Simulation summary

SevenNet-0 (machine-learned potential) predicts that the (100) surface of YFe2GeP [I4mm] (7.7 Å film) has a surface energy γ of 1.4 J/m². DFT (PBEsol) predicts that Ta3In [No. 123] (remark: without LO-TO splitting) has a highest phonon wavenumber at q = 0 (without LO–TO splitting) of 184 cm⁻¹. DFT (PBEsol) gives the (010) Ga2AlAs3 surface [No. 9] (film 10.4 angstroms in thickness) a surface energy γ of 0.6 J/m². DFT (r2SCAN) gives Cu substituting for Mg (site 3 of 4) in Mg7NiO8 [P4/mmm] (1 in 28) (remark: doubtful) a length of lattice vector a of 4.210 Å, a lattice parameter c of 8.361 Å, an average nearest-neighbor distance at the 6-coordinate dopant site of 2.125 Å and a ΔV_atom/V_atom of -0.006 %. DFT (r2SCAN) predicts that an Ag-for-Pt substitution (Ag_Pt) in Cs3PtH5 [No. 127] (1/4 substitution) has a length of lattice vector a of 8.134 Å, a lattice parameter c of 6.360 Å, an average nearest-neighbor distance at the 4-coordinate dopant site of 1.773 Å and a ΔV_atom/V_atom of 1.464 %. hybrid DFT (HSE06) gives the (110) surface of ZrAuZn2 [Fm-3m] (4.5 Å film) a calculated electronic band gap of 0.0 eV. DFT (r2SCAN) predicts that the (10-10) MgPd3Cu2 surface [No. 164] (film 11.1 angstroms in thickness) has a DOS near EF (about ±0.2 eV) of 0.255 states/eV per atom. DFT (r2SCAN) predicts that the (11-20) surface of Ti6GaC [R-3] (11.6 Å film) has a WF of 3.6 eV. hybrid DFT (HSE06) predicts that the (110) surface of ScZr4N5 [I4/m] (5.1 Å film) has a calculated electronic band gap of 0.0 eV. DFT (r2SCAN) predicts that the (010) BaCu2P4 surface [No. 70] (film 12.6 angstroms in thickness) has a WF of 3.6 eV. DFT (r2SCAN) gives the (0001) Fe4CoGa2 surface [No. 166] (film 5.8 angstroms in thickness) a WF of 3.9 eV. optB88-vdW gives La3Ni2IrZn3 [P-6] a DOS near EF (about ±0.4 eV) of 0.648 states/eV per atom. HISS predicts that the (100) Sr2OPo surface [No. 129] (film 9.6 angstroms in thickness) has an EA of 2.0 eV. PET-MAD-S 1.6+D3(BJ) (machine-learned potential) predicts that a free-standing 2D crystal of hexagonal ZnIn2S4 [No. 186] (1 layer thick) has an energy of cleavage of 0.6 J/m². PET-OMat-S (machine-learned potential) predicts that Si substituting for Sb (site 2 of 2) in Ga2Al2As3Sb [Cm] (1 in 6) has a substitution energy of 0.4 eV. PET-OMAD-S (machine-learned potential) predicts that Ca3RhCu [Pmmn] has a formation energy per atom of -0.2 eV/atom. DFT (PBEsol) predicts that the (001) BaTeS3 surface [No. 62] (film 5.5 angstroms in thickness) has a surface energy γ of 0.3 J/m². DFT (r2SCAN) predicts that the (100) surface of Sr2IrCuO6 [I4/m] (5.3 Å film) (remark: not the ground state) has an EA of 4.9 eV. DFT (PBEsol) gives TaNi14Ga [No. 123] a DOS near EF (about ±0.4 eV) of 1.347 states/eV per atom, a spin polarization ratio near the Fermi energy of -36.39 % and a maximum spin magnetic moment on a single atom of 0.661 Bohr magnetons. DFT (LDA) predicts that a neutral Zn-site vacancy (V_Zn) in a sheet of CdZn2Se3 (vs. pure elements, 36 atoms/cell) (remark: doubtful: it includes the strain energy of another functional's geometry) has a defect formation energy of 2.4 eV. MACE-MPA-0+D3(BJ) (machine-learned potential) gives a Na-for-Ba substitution (Na_Ba) in Ba2SrTeO6 [No. 148] (1/8 substitution) a substitution energy of 3.8 eV. DFT (r2SCAN) gives Zn3Si2GeP6 [No. 5] a transverse acoustic velocity vT in polycrystalline form of 3.951 km/s and an elastic-constant Debye temperature TD of 487.2 K. hybrid DFT (HSE06) gives a (010)-oriented film of ScTiGe4 (approximately 9 Å thick, indexed in the ordered unit cell, with Y on the outermost Sc sites) a DOS near EF (about ±0.2 eV) of 0.405 states/eV per atom, a spin polarization ratio near the Fermi energy of -8.69 % and a maximum spin magnetic moment on a single atom of 0.638 Bohr magnetons. vdW-DF2 gives IrPtGe2 [No. 11] a DOS near EF (about ±0.4 eV) of 0.224 states/eV per atom. PET-OMat-S (machine-learned potential) predicts that Ni9Si2Sb [No. 123] has a formation energy per atom of -0.3 eV/atom. rVV10 gives a free-standing 2D crystal of InGeTe3 [No. 162] (thickness of 2 layers) an energy of cleavage of 0.4 J/m². mBEEF predicts that a (10-10)-oriented film of AlSiO3 (approximately 8 Å thick, indexed in the ordered unit cell, with S on the outermost O sites) has an IP of 6.2 eV. SG4 predicts that Ti6PtAu [No. 200] has a DOS near EF (about ±0.4 eV) of 1.188 states/eV per atom. hybrid DFT (HSE06) gives a Sb-for-Ge substitution (Sb_Ge) (site 5 of 5) in SnGe5 [No. 4] (1/20 substitution) a substitution energy of 0.4 eV. PET-OMat-S (machine-learned potential) predicts that a neutral As vacancy (7-fold site) in HfZrTiPdNi3As4 [P1] (33-atom cell, from the pure elements) has a defect formation energy of 3.2 eV. DFT (PBEsol) predicts that the (110) CoPt4Ni surface [No. 123] (film 7.7 angstroms in thickness) has a total magnetic moment per atom of 0.6 Bohr magnetons per atom. DFT (r2SCAN) predicts that the (010) WIrCo2 surface [No. 63] (film 8.9 angstroms in thickness) has a DOS near EF (about ±0.2 eV) of 0.610 states/eV per atom, a spin polarization ratio near the Fermi energy of -5.61 % and a maximum spin magnetic moment on a single atom of 1.301 Bohr magnetons.